Calculated properties

We ran r2SCAN+rVV10 on a shorted capacitor of tetragonal (P4mm) PbTiO3 (001) between Pt(001) electrodes (17 cation planes thick, ending in TiO2, fcc Pt strained to fit the film, abrupt single-domain model, with Al in place of all the outermost cations at its top interface, polarized toward the top interface, reached by spontaneous reversal from the opposite polarity, planes counted from the interface that the polarization points away from) (remark: not checked against measurements) and found that its average Bader charge of the cations in cation plane 1 is 2.23 e, its average Bader charge of the cations in cation plane 2 is 1.44 e, its average Bader charge of the cations in cation plane 3 is 2.30 e, its average Bader charge of the cations in cation plane 4 is 1.43 e, its average Bader charge of the cations in cation plane 5 is 2.30 e and its average Bader charge of the cations in cation plane 6 is 1.43 e.
We ran r2SCAN+rVV10 on an MFM capacitor at V = 0 (film: Pca21 Hf0.5Zr0.5O2 (001), both electrodes: Mo (110)) (8 cation planes thick, ordered alloy, bcc Mo strained to fit the film, abrupt single-domain model, polarization counted from cubic fluorite, with Zr in place of all the outermost cations at its top interface, polarized toward the top interface, planes counted from the interface that the polarization points away from) (remark: not checked against measurements) and found that its average Bader charge of the cations in cation plane 1 is 2.46 e, its average Bader charge of the cations in cation plane 2 is 2.67 e, its average Bader charge of the cations in cation plane 3 is 2.67 e, its average Bader charge of the cations in cation plane 4 is 2.67 e, its average Bader charge of the cations in cation plane 5 is 2.67 e and its average Bader charge of the cations in cation plane 6 is 2.67 e.
We ran r2SCAN+rVV10 on an MFM capacitor at 0 V (ferroelectric: Pca21 Hf0.5Zr0.5O2 (001), both electrodes: Si-terminated CoSi2 (001)) (8 cation planes thick, ordered alloy, fluorite-type CoSi2 strained to fit the film, abrupt single-domain model, polarization counted from cubic fluorite, with 1/2 O removed and 1/2 N added for each outermost cation at its top interface, polarized away from the top interface, planes counted from the interface that the polarization points away from) (remark: not checked against measurements; the electrode is strained by up to 5.1%) and found that its average Bader charge of the cations in cation plane 1 is 2.52 e, its average Bader charge of the cations in cation plane 2 is 2.67 e, its average Bader charge of the cations in cation plane 3 is 2.67 e, its average Bader charge of the cations in cation plane 4 is 2.67 e, its average Bader charge of the cations in cation plane 5 is 2.67 e and its average Bader charge of the cations in cation plane 6 is 2.67 e.
We ran r2SCAN+rVV10 on tetragonal P4mm BaTiO3 (001) grown on a SrO-terminated SrRuO3(001) bottom electrode and capped with a Pd(001) top electrode, in short circuit (17 cation planes thick, ending in TiO2, cubic perovskite SrRuO3 and fcc Pd strained to fit the film, abrupt single-domain model, polarized away from the top interface, planes counted from the interface that the polarization points away from) (remark: not checked against measurements) and found that its average Bader charge of the cations in cation plane 1 is 2.18 e, its average Bader charge of the cations in cation plane 2 is 1.57 e, its average Bader charge of the cations in cation plane 3 is 2.29 e, its average Bader charge of the cations in cation plane 4 is 1.56 e, its average Bader charge of the cations in cation plane 5 is 2.29 e and its average Bader charge of the cations in cation plane 6 is 1.56 e.